r2SCAN on r2SCAN+rVV10 geometries predicts that a Cl atom (in CH3AlCl; bonded to Al, and to Si of the surface) of reacted AlMe2Cl (split into CH3AlCl (on Ge and Si) and CH3 (on Si)) on p(2×2) asymmetric-dimer phase of clean Si<sub>0.5</sub>Ge<sub>0.5</sub>(100) (surface coverage 0.82 nm⁻²) (remark: one random arrangement of the alloy; other products may be lower) has a Bader charge of Cl (ground state) of -0.79 e, a Bader charge of Cl (with the core hole, counting its charge) of -0.08 e and an adsorbate's gain of Bader electrons with the core hole (which overstates the charge transfer) of 0.35. r2SCAN on r2SCAN+rVV10 geometries predicts that a Cl atom (bonded to Si; Cl-Si 2.20 Å) of intact adsorbed Si2Cl6 on beta-Si<sub>3</sub>N<sub>4</sub> (0001) (clean surface) (surface coverage 0.67 nm⁻²) (remark: the surface is metastable, as it has a lower form; partly dissociated, with a bond stretched by over 18%; at best metastable, as a reacted form is lower) has a Bader charge of Cl (ground state) of -0.73 e, a Bader charge of Cl (with the core hole, counting its charge) of 0.00 e and an adsorbate's gain of Bader electrons with the core hole (which overstates the charge transfer) of 0.21. r²SCAN gives an added Cl atom (bonded to 5 Ti at 2.45 to 2.50 Å; in the electrode's outer plane) at Cl on N's site (in the electrode's outer plane) in a stack of monoclinic ZrO2(010) between TiN(001) electrodes with 5.5 more O per nm² (remark: one small model of the interface) a Bader charge of Cl (ground state) of -0.75 e. r²SCAN gives an extra Cl atom in amorphous TiSi (in one cell, at the highest saddle of the easiest endless path, with nearby atoms Ti 2.22, Ti 2.43, Si 2.53, Ti 2.75 Å away) (remark: a learned potential made the glass) a Bader charge of Cl of -0.88 e, a rough partial volume of Cl of 27.7 Å³ and a largest displacement of a host atom (one of Si) of 1.04 Å. r2SCAN on r2SCAN+rVV10 geometries gives a Cl atom (bonded to 2 Zr of the surface) of reacted WCl6 (split into Cl5W (on O and Zr) and Cl (on Zr)) on bare (-111) surface of monoclinic ZrO<sub>2</sub> (surface coverage 0.75 nm⁻²) (remark: other products may be lower) a Bader charge of Cl (ground state) of -0.71 e, a Bader charge of Cl (with the core hole, counting its charge) of 0.01 e and an adsorbate's gain of Bader electrons with the core hole (which overstates the charge transfer) of 0.21. r2SCAN on r2SCAN+rVV10 geometries predicts that a Cl atom (bonded to Ti, and to Al of the surface; one of 2 alike) of intact adsorbed TiCl4 on AlN(0001) surface with three F atoms per four surface Al atoms (surface coverage 1.00 nm⁻²) (remark: the slab has an unscreened polarization field; a bond of the surface opens) has a Bader charge of Cl (ground state) of -0.69 e, a Bader charge of Cl (with the core hole, counting its charge) of 0.01 e and an adsorbate's gain of Bader electrons with the core hole (which overstates the charge transfer) of 0.15. r2SCAN on r2SCAN+rVV10 geometries predicts that a Cl atom (bonded to Hf, and to 3 Ta of the surface; one of 2 alike) of intact adsorbed HfCl4 on bare Ta(110) (coverage 0.81 per nm²) (remark: partly dissociated, with a bond stretched by over 18%) has a Bader charge of Cl (ground state) of -0.77 e, a Bader charge of Cl (with the core hole, counting its charge) of -0.21 e and an adsorbate's gain of Bader electrons with the core hole (which overstates the charge transfer) of 0.55. r2SCAN on r2SCAN+rVV10 geometries gives a Cl atom (bonded to P, and to Ni of the surface; one of 2 alike) of intact adsorbed PCl3 on pristine NiSi(010) in the Pnma setting with b as the smallest lattice parameter (surface coverage 0.89 nm⁻²) (remark: the thin slab distorts; the surface is metastable, as it has a lower form; at best metastable, as a reacted form is lower) a Bader charge of Cl (ground state) of -0.49 e, a Bader charge of Cl (with the core hole, counting its charge) of 0.00 e and an adsorbate's gain of Bader electrons with the core hole (which overstates the charge transfer) of 0.59. r²SCAN predicts that diffusion of interstitial Cl in orthorhombic ZrSi<sub>2</sub> (zirconium disilicide) (space group Cmcm, No. 63) (equilibrium site Cl in place of an ejected Si, saddle of highest energy on the (010) in-plane path, Cl with 2 nearest Zr and 8 nearest Si, host Si moved off lattice sites) has a Bader charge of Cl of -0.80 e and a Bader volume of Cl of 19.1 Å³. r2SCAN on r2SCAN+rVV10 geometries gives a Cl atom (in Cl3Si; bonded to Si; Cl-Si 2.06 Å; one of 2 alike) of the adsorbed product of the step Si2Cl6 → SiCl3* + SiCl3* (SiCl3 = trichlorosilyl) on bare, unpassivated (110) InP (surface coverage 0.68 nm⁻²) (remark: the product may have lower forms) a Bader charge of Cl (ground state) of -0.74 e, a Bader charge of Cl (with the core hole, counting its charge) of 0.00 e, an adsorbate's gain of Bader electrons with the core hole (which overstates the charge transfer) of 0.30 and a range of the initial-state Cl 2p3/2 shifts over the like atoms (highest less lowest) of 0.08 eV. r2SCAN on r2SCAN+rVV10 geometries gives a Cl atom (in Cl3Ti; bonded to Ti; one of 3 alike) of the adsorbed product of the step O-H* + TiCl4 → O-TiCl3* + HCl on ZnO(10-10) (wurtzite), hydroxylated, with 3.0 terminal OH/nm², 3.0 bridging OH/nm² and 3.0 H<sub>2</sub>O/nm² (surface coverage 0.75 nm⁻²) (remark: the product may have lower forms) a Bader charge of Cl (ground state) of -0.65 e, a Bader charge of Cl (with the core hole, counting its charge) of 0.04 e, an adsorbate's gain of Bader electrons with the core hole (which overstates the charge transfer) of 0.19 and a range of the initial-state Cl 2p3/2 shifts over the like atoms (highest less lowest) of 0.07 eV. r²SCAN gives Cl bound to the C vacancy in hexagonal WC (tungsten carbide) (space group P-6m2, No. 187) (Cl coordination: 6 W + 8 C) a Bader charge of Cl of -0.88 e and a Bader volume of Cl of 12.0 Å³. r2SCAN on r2SCAN+rVV10 geometries predicts that a Cl atom (in C6H18BiClSbSi2; bonded to Bi; accepting an H bond from O) of the adsorbed product of the step O-BiCl2* + Sb(SiMe3)3 → O-BiCl(Sb(SiMe3)2)* + SiMe3Cl (earlier: BiCl3 binds at O-H and loses Cl as HCl) on OH-terminated α-cristobalite SiO<sub>2</sub>(101) bearing 4.9 single Si–OH groups per square nanometer (surface coverage 0.61 nm⁻²) (remark: the product may have lower forms) has a Bader charge of Cl (ground state) of -0.63 e. r2SCAN on r2SCAN+rVV10 geometries predicts that a Cl atom (in ClH2Si; bonded to Si) of the adsorbed product of the step O-H* + SiH2Cl2 → O-SiH2Cl* + HCl on OH-terminated anatase TiO<sub>2</sub>(001) (4.7 terminal OH nm⁻²) (surface coverage 0.78 nm⁻²) (remark: the real surface's full reconstruction is left out; the product may have lower forms) has a Bader charge of Cl (ground state) of -0.76 e, a Bader charge of Cl (with the core hole, counting its charge) of 0.04 e and an adsorbate's gain of Bader electrons with the core hole (which overstates the charge transfer) of 0.11. r²SCAN gives interstitial Cl in TiB2 (space group P6/mmm) (most stable site, Cl next to 1 B and 3 Ti) a Bader charge of Cl of -1.11 e and a Bader volume of Cl of 12.1 Å³. r2SCAN on r2SCAN+rVV10 geometries predicts that a Cl atom (bonded to Ge; 2.1 Å above the adsorbate-free surface's top heavy atom; one of 2 alike) of intact adsorbed GeCl4 on Ir(111) with one fcc-bound O atom per four top-layer Ir atoms (2×2 periodicity) (surface coverage 0.98 nm⁻²) (remark: at best metastable, as a reacted form is lower) has a Bader charge of Cl (ground state) of -0.50 e, a Bader charge of Cl (with the core hole, counting its charge) of 0.07 e and an adsorbate's gain of Bader electrons with the core hole (which overstates the charge transfer) of 0.62.